Computed values

| formula | symmetry | case | method | surface energy [J/m²] |
|---|---|---|---|---|
| Sr2TmBiO6 | P21/c | (001) surface | r2SCAN | 1.17 |